Calculations on Sn6GaIn in No. 123 with DFT (r2SCAN) yield a Ga NQCC (absolute value) of 6.72 MHz and a highest Ga NQR frequency of 3.36 MHz.